First-principles data

Task: estimate the HSE06 on r2SCAN+rVV10 geometries result for (La,Ti):ZrO2, tetragonal P42/nmc, 6.25% La plus 3.12% Ti cation-site substitution with compensating vacancies on 1.56% of O sites (stress-free, one quasi-random Zr29La2TiO63 cell) (remark: not checked against measurements).
Answer: energy of the highest filled state with respect to the polar Pca2_1 phase's, with the anions as the alignment reference -0.10 eV and conduction band minimum relative to that of the polar Pca21 phase (aligned at the anions) 0.54 eV

Task: estimate the HSE06 on r2SCAN+rVV10 geometries result for Zr:HfO2 in the antipolar Pbca phase, 75 cation% Zr (stress-free, one quasi-random Zr24Hf8O64 cell) (remark: not checked against measurements).
Answer: energy of the highest filled state with respect to the polar Pca2_1 phase's, with the anions as the alignment reference -0.12 eV and conduction band minimum relative to that of the polar Pca21 phase (aligned at the anions) -0.18 eV